Computed values

Q: What does r2SCAN give for NiRh2 (I4/mmm)?
A: The bulk resistivity at room temperature is 7.9 μΩ-cm.

Task: estimate the PBEsol result for rock-salt BaO (Fm-3m) (-1.2% biaxial strain in the (001) plane).
Answer: cell volume per atom 20.4 Å³/atom

Q: What does mBEEF give for MgGa3 (Pm-3m)?
A: The theoretical bandgap energy is 0.00 eV.

Q: What does M11-L give for TaMo8 (I4/mmm) (at 3 GPa)?
A: The density of states within about 0.2 eV of the Fermi energy is 0.449 states/eV per atom.

Task: estimate the PBEsol result for Cs3RbTe2 (P-4m2) (+0.75% biaxial strain in the (001) plane).
Answer: theoretical minimum direct energy gap 1.857 eV

Task: estimate the PBEsol result for In3N2P (P3m1).
Answer: cell volume per atom 18.4 Å³/atom

Task: estimate the HSE06 result for ScRhCuSi (F-43m) (remark: without LO-TO splitting).
Answer: top zone-centre optical mode 287 cm⁻¹

Q: What does PBEsol give for CaNiCuSi2 (I-4m2)?
A: The cell volume per atom is 15.3 Å³/atom.

Q: What does PBEsol give for CsH2N (Cm) (-1% biaxial strain in the (100) plane)?
A: The total energy per atom referenced to zero strain is 0.216 meV/atom and the mean in-plane stress (negative in compression) is -0.193 GPa.

Q: What does r2SCAN+rVV10 give for hexagonal perovskite barium nickelate?
A: The formation energy per atom is -2.03 eV/atom.

Task: estimate the r2SCAN+D3(BJ) result for YInSe3 (R3c).
Answer: average high-frequency dielectric constant 8.357 and directionally averaged long-wavelength refractive index 2.891

Q: What does PET-MAD-S 1.6 (machine-learned potential) give for CdSnZn2Te4 (C2/m)?
A: The formation energy per atom is -0.30 eV/atom.